crystal & space group & system & functional & remark & result \\
\hline
Ca$_{2}$Pd$_{3}$Ga & R-3m, #166 & point defect Ga$_{Pd}^{0}$, supercell size: 24 atoms & HISS & - & density of states within about 0.4 eV of the Fermi level 0.305 states/eV per atom \\
Ru6Pt4CuNiAl4 & I4/mmm & - & DFT-r2SCAN & - & volume 13.6 Å³/atom \\
InGa3Al4Sb4As4 & P1 & - & DFT-HSE06 & - & density 4.756 g/cm³; mean distance to the nearest neighbour 2.543 Å; lattice constant a 8.429 Å; lattice constant b 8.441 Å; lattice constant c 8.443 Å; mean distance from As to its 4 nearest neighbours 2.525 Å \\
Fe$_{5}$Ir$_{4}$ & I4/mmm, #139 & - & DFT-r2SCAN & not the ground state; doubtful: two programs disagree under PBEsol & net moment 1.69 μB/atom \\